{"compound": "AgMgGe2O6", "space_group": "C2/c", "method": "DFT (r2SCAN)", "mean Bader basin volume V_Bader of Ag [Å³]": 14.6, "mean Bader basin volume V_Bader of Mg [Å³]": 4.9, "mean Bader basin volume V_Bader of Ge [Å³]": 8.0, "mean Bader basin volume V_Bader of O [Å³]": 14.2}
{"compound": "monoclinic RhGaF6", "space_group": "No. 12", "method": "r²SCAN+rVV10", "mean Bader basin volume V_Bader of Ga [Å³]": 6.5, "mean Bader basin volume V_Bader of Rh [Å³]": 12.0, "mean Bader basin volume V_Bader of F [Å³]": 12.7}